Simulation summary

r²SCAN+rVV10 gives a single Au adatom at a square-microfacet (A-type) step on the Zr(0001) surface (remark: this method missed its lab check on metal adatoms; the slab's magnetism may be an artefact) an E$_{ads}$ at the step foot (vs. free atom, negative = bound) of -5.256 eV.

DD-PBE0 on HSE06 geometries gives the strontium-vacancy pair (Sr$_\text{Hf}$–V$_\text{O}$) in ferroelectric orthorhombic HfO$_2$ (charge +1, spin 1/2, on the O site with 3 Hf at a mean 2.10 Å, about C1 symmetry, nucleus: Sr with 7 O at 2.30 to 2.72 Å, part of the defect, 2.67 Å from the atom with the most spin) (remark: this charge is never the stable one; the electron may be partly the host's own) a ⁸⁷Sr quadrupolar coupling constant C$_Q$ of -123 MHz and an atomic spin population (Voronoi partitioning) of 0.007 electrons.

RPBE//r²SCAN+rVV10 predicts that the reaction O-Cu(dmap)* + HCOOH → O-Cu(O2CH)* + Hdmap (co-reactant's ligand exchange; following O-H* + Cu(dmap)2 → O-Cu(dmap)* + Hdmap; the grafted Cu is bonded to one O and one OH of the surface; dmap = 1-dimethylamino-2-propoxo) on OH-terminated α-cristobalite SiO$_2$(101), 4.9 single SiOH/nm² (cell cross-section 1.63 nm² parallel to the surface) (remark: not checked against measurements; the reference surface relaxed to a lower form) has an adsorption energy of the reactant before it reacts (negative values mean binding) of -0.35 eV and a reaction energy for the lowest-energy site found, between separated reactants and separated products of 0.15 eV.

r²SCAN predicts that a Zn atom (bonded to 4 O; 2.99 Å from the defect) at an O vacancy (charge +2; the missing O was bonded to 1 Ga and 2 Zn; nearest metals Zn at 2.4 Å, Ga at 2.4 Å, Zn at 3.0 Å, Zn at 3.2 Å and Zn at 3.5 Å) in amorphous oxide of Ga and Zn in the atomic ratio 1:2 (remark: such values missed their lab check; a learned potential made the glass) has an electric quadrupole interaction constant C_Q(⁶⁷Zn) of 34.5 MHz and a η (EFG) of 0.85.